Simulation summary

r2SCAN+rVV10 gives the lanthanum tin carbide La5Sn3C [P6_3/mcm] a maximum on-site magnetic moment of 0.08 μB, a J_s of 0.04 T and an unsigned degree of spin polarisation at E_F of 45 %.

DFT-r2SCAN predicts that the iron selenide FeSe [P4/nmm] has a maximum on-site magnetic moment of 3.07 μB, a J_s of 0.00 T and an energy of the lowest non-ferromagnetic order relative to the ferromagnetic state of -336 meV per magnetic atom.

DFT-r2SCAN gives MoMnB2 [Amm2] a maximum on-site magnetic moment of 2.66 μB, a J_s of 0.00 T, an unsigned degree of spin polarisation at E_F of 0.0 % and an energy of the lowest non-ferromagnetic order relative to the ferromagnetic state of -45 meV per magnetic atom.

DFT-r2SCAN gives Li4Ti11B6O12 [P31m] a maximum on-site magnetic moment of 0.50 μB, a J_s of 0.00 T, an unsigned degree of spin polarisation at E_F of 0.0 % and an energy of the lowest non-ferromagnetic order relative to the ferromagnetic state of -7 meV per magnetic atom.

DFT-r2SCAN gives LiNi2Al intermetallic [Fm-3m] a maximum on-site magnetic moment of 0.19 μB, a J_s of 0.08 T, an unsigned degree of spin polarisation at E_F of 40 % and an energy of the lowest non-ferromagnetic order relative to the ferromagnetic state of 5 meV per magnetic atom.

DFT-r2SCAN predicts that YCd2 intermetallic [P6/mmm] has a maximum on-site magnetic moment of 0.12 μB, a J_s of 0.04 T, an unsigned degree of spin polarisation at E_F of 25 % and an energy of the lowest non-ferromagnetic order relative to the ferromagnetic state of 4.8 meV per magnetic atom.

r2SCAN+U predicts that the cobalt manganese fluoride CoMnF4 [R-3m] has a maximum on-site magnetic moment of 4.38 μB, a J_s of 0.36 T and an energy of the lowest non-ferromagnetic order relative to the ferromagnetic state of -11 meV per magnetic atom.

DFT-r2SCAN gives TiV2Re intermetallic [Fm-3m] a maximum on-site magnetic moment of 0.62 μB, a J_s of 0.35 T, an unsigned degree of spin polarisation at E_F of 49 % and an energy of the lowest non-ferromagnetic order relative to the ferromagnetic state of 14 meV per magnetic atom.

DFT-r2SCAN predicts that the cesium niobium tin bromide Cs2Nb3Sn5Br [P-3m1] (remark: the magnetic order is undecided) has a maximum on-site magnetic moment of 0.10 μB, a J_s of 0.01 T, an unsigned degree of spin polarisation at E_F of 5 % and an energy of the lowest non-ferromagnetic order relative to the ferromagnetic state of 3 meV per magnetic atom.

DFT-r2SCAN predicts that Ti3Mo2 intermetallic [I4/mmm] has a maximum on-site magnetic moment of 0.20 μB, a J_s of 0.08 T, an unsigned degree of spin polarisation at E_F of 2 % and an energy of the lowest non-ferromagnetic order relative to the ferromagnetic state of 2 meV per magnetic atom.

r2SCAN+rVV10 predicts that the potassium ytterbium gold antimonide KYbAu2Sb2 [P-3m1] (remark: the magnetic order is undecided) has a maximum on-site magnetic moment of 0.34 μB, a J_s of 0.03 T, an unsigned degree of spin polarisation at E_F of 81 % and an energy of the lowest non-ferromagnetic order relative to the ferromagnetic state of 3 meV per magnetic atom.